First-principles data

Q: What does r²SCAN give for tetragonal Pt2LaSi2(113) (space group P4/nmm, No. 129)?
A: The surface energy is 1.37 J/m².

Task: estimate the r²SCAN result for monoclinic Sr5P8(131) (space group C2/m, No. 12).
Answer: surface energy 0.56 J/m²

Task: estimate the r²SCAN result for cubic ZnCd3Se4(110) (space group P-43m, No. 215).
Answer: surface energy 0.37 J/m²

Q: What does r²SCAN give for cubic GaNb6Ta(211) (space group Pm-3, No. 200)?
A: The surface energy is 2.43 J/m².

Q: What does r²SCAN give for the (10-11) surface of SrAg2Se2 (space group P-3m1)?
A: The surface energy is 0.30 J/m².

Task: estimate the LDA result for the (110) surface of Hf2Pd2Au (space group Cmcm).
Answer: surface energy 2.02 J/m²

Q: What does r²SCAN give for orthorhombic MnZrSi2(101) (space group Immm, No. 71)?
A: The surface energy is 1.96 J/m².

Task: estimate the r²SCAN result for Cr3Si-type Nb3Si(111).
Answer: surface energy 2.16 J/m²

Q: What does r²SCAN give for the (101) surface of LaTa3O9 (space group P21/m)?
A: The surface energy is 0.66 J/m².

Q: What does r2SCAN+rVV10 give for orthorhombic In32CuAs7P24(001) (space group Cmm2, No. 35)?
A: The surface energy is 1.01 J/m².

Q: What does r²SCAN give for the (112) surface of tetragonal cadmium(II) chromate (CdCrO4) (space group I4_1/a, No. 88) (no spin)?
A: The surface energy is 0.43 J/m².

Q: What does r²SCAN give for the (01-12) surface of AgAu3S2 (space group R-3m) (remark: may be polar)?
A: The surface energy is 0.83 J/m².